reaction Ru(EtCp)2(g) + CH3OH(g) → Ru(s) + 2 EtCpH(g) + HCHO(g), EtCpH: 1-ethylcyclopentadiene
functional: rev-vdW-DF2
remark: this method missed its lab check, putting depositions too far uphill
electronic reaction energy ΔE_r: 1.26 eV
ΔG at 200 °C with each gas at 1 bar: 0.17 eV
ΔG at 300 °C with each gas at 1 bar: -0.03 eV
ΔG at 400 °C with each gas at 1 bar: -0.22 eV

reaction Ir(acac)(CO)2(g) + 19/2 O3(g) → Ir(s) + 3 CO2(g) + 4 CO(g) + 19/2 O2(g) + 7/2 H2O(g), acac: acetylacetonate
functional: RPBE//rev-vdW-DF2
remark: this method missed its lab check, putting depositions too far uphill
electronic reaction energy ΔE_r: -29.93 eV
ΔG at 200 °C with each gas at 1 bar: -36.73 eV
ΔG at 300 °C with each gas at 1 bar: -38.12 eV
ΔG at 400 °C with each gas at 1 bar: -39.48 eV

reaction Rh(hfac)(CO)2(g) + 2 CH3CH2OH(g) → Rh(s) + 2 CH2CO(g) + 3/2 C2H2(g) + 4 CO(g) + 6 HF(g), hfac: hexafluoroacetylacetonate
functional: r²SCAN+rVV10//rev-vdW-DF2
remark: this method missed its lab check, putting depositions too far uphill
electronic reaction energy ΔE_r: 9.13 eV
ΔG at 200 °C with each gas at 1 bar: 0.50 eV
ΔG at 300 °C with each gas at 1 bar: -1.10 eV
ΔG at 400 °C with each gas at 1 bar: -2.71 eV

the reaction 4 RuSi(s) + [RuCl2(CO)3]2(g) → 3 SiO2(s) + 6 Ru(s) + 6 C(s) + SiCl4(g)
functional: rev-vdW-DF2
remark: this method missed its lab check, putting depositions too far uphill
electronic reaction energy ΔE_r: -14.03 eV
ΔG at 200 °C with each gas at 1 bar: -12.64 eV
ΔG at 300 °C with each gas at 1 bar: -12.37 eV
ΔG at 400 °C with each gas at 1 bar: -12.09 eV

the reaction Mo(CH2CHCH2)Cp(CO)2(g) + 3 chd(g) → Mo(s) + 3 C6H6(g) + 8/3 CH3CHCH2(g) + 2 CO(g), chd: 1,3-cyclohexadiene
functional: optB88-vdW//rev-vdW-DF2
remark: this method missed its lab check, putting depositions too far uphill
electronic reaction energy ΔE_r: -0.16 eV
ΔG at 200 °C with each gas at 1 bar: -3.14 eV
ΔG at 300 °C with each gas at 1 bar: -3.72 eV
ΔG at 400 °C with each gas at 1 bar: -4.29 eV

reaction Rh(acac)3(g) + Al(C2H5)3(g) → RhAl(s) + 3 CH3CHO(g) + 6 C2H4(g) + 3 CO(g), acac: acetylacetonate
functional: rev-vdW-DF2
remark: this method missed its lab check, putting depositions too far uphill
electronic reaction energy ΔE_r: 6.76 eV
ΔG at 200 °C with each gas at 1 bar: -1.67 eV
ΔG at 300 °C with each gas at 1 bar: -3.24 eV
ΔG at 400 °C with each gas at 1 bar: -4.80 eV

net ALD reaction TiCl₄(g) + 8 SiHCl₃(g) → TiSi₂(s) + 8 HCl(g) + 2 SiCl₂(g) + 4 SiCl₄(g)
functional: RPBE//rev-vdW-DF2
remark: this method missed its lab check, putting depositions too far uphill
electronic reaction energy ΔE_r: 9.06 eV
ΔG at 200 °C with each gas at 1 bar: 5.91 eV
ΔG at 300 °C with each gas at 1 bar: 5.30 eV
ΔG at 400 °C with each gas at 1 bar: 4.69 eV

reaction Co(iPr-dad)2(g) + 1/2 Si2H6(g) → CoSi(s) + 2 CH3CH(CH3)NCCHNC(CH3)CH3(g) + 7/2 H2(g), iPr-dad: 1,4-diisopropyl-1,4-diazabutadiene
functional: RPBE//rev-vdW-DF2
remark: this method missed its lab check, putting depositions too far uphill
electronic reaction energy ΔE_r: 1.27 eV
ΔG at 200 °C with each gas at 1 bar: -2.19 eV
ΔG at 300 °C with each gas at 1 bar: -2.79 eV
ΔG at 400 °C with each gas at 1 bar: -3.39 eV

the reaction 4 IrCl(CO)3(g) + 14 SiH3Cl(g) → Ir4Si5(s) + 9 SiCl2(g) + 12 CO(g) + 21 H2(g)
functional: r²SCAN+rVV10//rev-vdW-DF2
remark: this method missed its lab check, putting depositions too far uphill
electronic reaction energy ΔE_r: 12.68 eV
ΔG at 200 °C with each gas at 1 bar: -3.24 eV
ΔG at 300 °C with each gas at 1 bar: -6.19 eV
ΔG at 400 °C with each gas at 1 bar: -9.16 eV

reaction 2 RuAl(s) + Al(CH3CH(CH2)CH3)3(g) → Ru2Al3(s) + 21/4 C(s) + 27/4 CH4(g)
functional: RPBE//rev-vdW-DF2
remark: this method missed its lab check, putting depositions too far uphill
electronic reaction energy ΔE_r: -3.77 eV
ΔG at 200 °C with each gas at 1 bar: -7.59 eV
ΔG at 300 °C with each gas at 1 bar: -8.30 eV
ΔG at 400 °C with each gas at 1 bar: -8.98 eV

reaction AlH3(N(CH3)3)(g) + RuO4(g) → RuAl(s) + 1/6 N(CH3)3(g) + 5/6 CH3NCH2(g) + 5/6 CO(g) + 19/6 H2O(g)
functional: r²SCAN+rVV10//rev-vdW-DF2
remark: this method missed its lab check, putting depositions too far uphill
electronic reaction energy ΔE_r: -5.55 eV
ΔG at 200 °C with each gas at 1 bar: -7.67 eV
ΔG at 300 °C with each gas at 1 bar: -8.13 eV
ΔG at 400 °C with each gas at 1 bar: -8.59 eV

reaction 3/2 RhSi(s) + SiH2Cl2(g) → 1/2 Rh3Si4(s) + 1/2 SiCl4(g) + H2(g)
functional: r²SCAN+rVV10//rev-vdW-DF2
remark: not checked against measurements
electronic reaction energy ΔE_r: -0.13 eV
ΔG at 200 °C with each gas at 1 bar: -0.31 eV
ΔG at 300 °C with each gas at 1 bar: -0.34 eV
ΔG at 400 °C with each gas at 1 bar: -0.37 eV